With r²SCAN+rVV10, we obtain for a LaZn(111)/W2C(010) junction a work per unit area to separate the interface into two free surfaces of 3.71 J m⁻², a shortest distance across the interface of 2.14 Å and a contact potential difference V_CPD of -1.00 eV. With r²SCAN+rVV10, we obtain for P-4m2 AlInAs2(001) [zincblende (100)] on Pa-3 PtP2(100) a work per unit area to separate the interface into two free surfaces of 1.60 J m⁻². Calculations on W(110) bonded to LiTaO3(11−20) with r²SCAN+rVV10 (remark: this method failed a lab check: a work of adhesion's change between two substrates) yield a reversible work per unit area to separate the interface into two free surfaces of 1.93 J m⁻², a work of adhesion W_ad (at most 2γ_metal) of 1.93 J m⁻² and a Young contact angle θ_Y of 120 deg. With r²SCAN+rVV10, we obtain for a LaPd3(100)/NbP(001) junction (remark: the work of separation and contact potential missed their lab checks) a work per unit area to separate the interface into two free surfaces of 2.98 J m⁻² and a contact potential difference V_CPD of 0.23 eV. With r²SCAN+rVV10, we obtain for a Cu2CdSnS4(001)/Cu3VS4(100) junction a work per unit area to separate the interface into two free surfaces of 0.76 J m⁻² and an interface dipole barrier of -0.50 eV. Calculations on a ZrC(100)/ZnAl2S4(100) junction with r²SCAN+rVV10 (remark: this method failed a lab check: work of separation) yield a work per unit area to separate the interface into two free surfaces of 0.79 J m⁻². With r²SCAN+rVV10, we obtain for Fd-3m MgAl2O4(100) on P42/nmc HfO2(001) a work per unit area to separate the interface into two free surfaces of 2.27 J m⁻² and an interface dipole barrier of -1.04 eV. Calculations on P21/m HfSe3(001) on Fddd BaAu2P4(001) with r²SCAN+rVV10 yield a work per unit area to separate the interface into two free surfaces of 0.71 J m⁻², a shortest distance across the interface of 3.29 Å and an interface dipole barrier of 2.63 eV. Calculations on a Sr3P2O8(01-12)/La3TaO7(001) junction with r²SCAN+rVV10 yield a work per unit area to separate the interface into two free surfaces of 1.36 J m⁻² and an interface dipole barrier of 0.24 eV. Calculations on a RuAl2(001)/SiC2N4(111) junction with r²SCAN+rVV10 yield a work per unit area to separate the interface into two free surfaces of 0.87 J m⁻². Calculations on CuZn(110) bonded to Mo2C(101) with r²SCAN+rVV10 yield a reversible work per unit area to separate the interface into two free surfaces of 2.86 J m⁻², a work of adhesion W_ad (at most 2γ_metal) of 2.86 J m⁻² and a Young contact angle θ_Y of 39 deg. With r²SCAN+rVV10, we obtain for a BiFeO3(11-20)/Cu3NbS4(110) junction a work per unit area to separate the interface into two free surfaces of 0.75 J m⁻² and an interface dipole barrier of -2.67 eV. Calculations on a PbSe(100)/Zn2SnO4(001) [spinel (100)] junction with r²SCAN+rVV10 yield a work per unit area to separate the interface into two free surfaces of 0.95 J m⁻² and an interface dipole barrier of 0.30 eV. Calculations on a NbAs(001)/BaI2(100) junction with r²SCAN+rVV10 (remark: this method failed a lab check: work of separation) yield a work per unit area to separate the interface into two free surfaces of 0.24 J m⁻². Calculations on a tetragonal MoO2(100)/NbP(001) junction with r²SCAN+rVV10 (remark: the work of separation and contact potential missed their lab checks) yield a work per unit area to separate the interface into two free surfaces of 1.80 J m⁻² and a contact potential difference V_CPD of 1.10 eV. Calculations on a Ba3P2O8(0001)/trigonal GeO2(10-10) junction with r²SCAN+rVV10 yield a work per unit area to separate the interface into two free surfaces of 0.57 J m⁻², a shortest distance across the interface of 1.83 Å and an interface dipole barrier of -2.71 eV. Calculations on a MoN(10-10)/AlGaAs2(001) [zincblende (100)] junction with r²SCAN+rVV10 (remark: this method failed a lab check: work of separation) yield a work per unit area to separate the interface into two free surfaces of 1.17 J m⁻². Calculations on a LaP(100)/SiO2(001) (I-42d) junction with r²SCAN+rVV10 yield a work per unit area to separate the interface into two free surfaces of 0.74 J m⁻² and an interface dipole barrier of -1.32 eV. With r²SCAN+rVV10, we obtain for a Tm(10-10)/SrMoO4(001) junction (remark: this method failed a lab check: work of separation) a work per unit area to separate the interface into two free surfaces of 2.44 J m⁻². Calculations on a CuScO2(11-20)/AlGaAs2(001) [zincblende (100)] junction with r²SCAN+rVV10 yield a work per unit area to separate the interface into two free surfaces of 1.70 J m⁻² and an interface dipole barrier of -2.38 eV. Calculations on a 4H SiC(0001)A/rhombohedral MoS2(0001) junction with r²SCAN+rVV10 yield a work per unit area to separate the interface into two free surfaces of 0.75 J m⁻², a shortest distance across the interface of 1.69 Å and an interface dipole barrier of 0.29 eV. Calculations on Au(111) bonded to α-silicon nitride-type Si3N4(10−10) with r²SCAN+rVV10 (remark: this method failed its lab check) yield a reversible work per unit area to separate the interface into two free surfaces of 1.13 J m⁻², a work of adhesion W_ad (at most 2γ_metal) of 1.13 J m⁻² and a Young contact angle θ_Y of 95 deg. With r²SCAN+rVV10, we obtain for a 4H SiC(11-20)/PdF4(100) junction a work per unit area to separate the interface into two free surfaces of 4.49 J m⁻² and an interface dipole barrier of -5.04 eV. Calculations on a W2C(010)/MgAg(111) junction with r²SCAN+rVV10 yield a work per unit area to separate the interface into two free surfaces of 2.95 J m⁻², a shortest distance across the interface of 2.21 Å and a contact potential difference V_CPD of 0.50 eV.